{"compound": "monoclinic ordered Ga0.75Al0.25Sb0.75As0.25", "space_group": "Cm", "method": "HISS", "computed energy gap [eV]": 1.22}
{"compound": "hexagonal MgBaPH", "space_group": "P63mc", "system": "biaxially strained by -2% in the (0001) plane", "method": "WC", "computed energy gap [eV]": 1.02}
{"compound": "eta-Ti3N2", "space_group": "R-3m", "method": "DFT (LDA)", "computed energy gap [eV]": 0.00}
{"compound": "Ta2WRu", "space_group": "Fm-3m", "method": "OFR2", "computed energy gap [eV]": 0.00}
{"compound": "tetragonal AlInMgSe4", "space_group": "I-4", "system": "biaxially strained by +0.5% in the (110) plane", "method": "hybrid DFT (HSE06)", "computed energy gap [eV]": 2.81}
{"compound": "Zr6Sn2O", "space_group": "Fm-3m", "system": "on the lattice of Ti6Sn2O", "method": "r2SCAN+rVV10", "computed energy gap [eV]": 0.00}
{"compound": "hexagonal ordered LaCuSb0.5P0.5", "space_group": "P-6m2", "system": "keeping the La2Pt2SbP lattice", "method": "hybrid DFT (HSE06)", "computed energy gap [eV]": 0.00}
{"compound": "AlSb", "space_group": "F-43m", "system": "-3% uniaxial strain along [111]", "measured": "unstrained AlSb (sphalerite, F-43m): band gap = 1.6 eV (298 K)", "method": "hybrid DFT (HSE06)", "computed energy gap [eV]": 1.44}